First-principles data

Formula & Case & Method & Remark & Result \\
\hline
β-ZrF4(100) with one added ZrF4 unit & reaction Zr* + 4 F* + 4 H2O(g) → Zr(OH)4(g) + 4 HF(g) at the added Zr atom (originally bonded to 6 F), 1.54 nm² cell & rev-vdW-DF2//r²SCAN+rVV10 & r2SCAN+rVV10 missed its lab check on which materials etch & ΔE_rxn per atom removed (overall reaction) 3.64 eV \\
amorphous In-Ga-Zn oxide (In:Ga:Zn = 2:1:3) & O atom (bonded to 4 Zn; 3.44 Å from the defect) at interstitial H (charge +1; as a hydroxyl; nearest metals Zn at 2.4 Å, In at 2.7 Å, In at 2.7 Å, Zn at 2.9 Å and Zn at 3.0 Å) & DFT (r2SCAN) & not checked against measurements; a learned potential made the glass; without the cell's charged background, about 0.2 eV higher per unit of positive charge; with the core hole its sign may differ & O 1s binding energy shift in the initial-state approximation, relative to the O mean in the pristine film -0.21 eV; initial-state chemical shift of the O 1s XPS binding energy from the same atom's defect-free value 0.10 eV \\